Simulation summary

At the HSE06 at r2SCAN's lattice level, a P dopant on a Si site neighboring a C dopant on a N site (P_{Si}–C_{N}) in beta-trisilicon tetranitride (q = +1, point group Cs) shows a mean distance from P to 3 N neighbours (for the defect's P) of 1.661 Å and a bond length C-P (at the defect) of 1.745 Å.